| compound | case | method | remark | ¹⁷O QCC (C_Q) [MHz] |
|---|---|---|---|---|
| a-InGaZnO4 (low density, 5.53 g/cc) | O atom (bonded to 2 In and 2 Zn at 1.96 to 2.25 Å), undefected host, quenched structure no. 6 | HSE06 on r²SCAN geometries | such values missed their lab check; a learned potential made the glass; the sign means little, as η is near 1 | 2.03 |